{"formula": "RbLiCrO4", "sg": "P31c", "case": "neutral v_Rb defect, 42 atoms per supercell", "xc": "r2SCAN+rVV10", "calculated largest spacing between adjacent energy levels near the Fermi level [eV]": 3.173, "calculated energy gap between occupied and unoccupied states [eV]": 0.000}
{"formula": "BaSrNH", "sg": "Cm", "xc": "r2SCAN", "remark": "doubtful", "me* [m_0]": 0.58}
{"formula": "Mg6STe5", "sg": "C2/m", "xc": "PET-OMat-S (machine-learned potential)", "E_f [eV per atom]": -0.88}
{"formula": "Al4CN2O", "sg": "I-42m", "case": "P_C defect, 1-in-5 replacement", "xc": "r2SCAN+D3(BJ)-ATM", "calculated energy gap between occupied and unoccupied states [eV]": 0.000}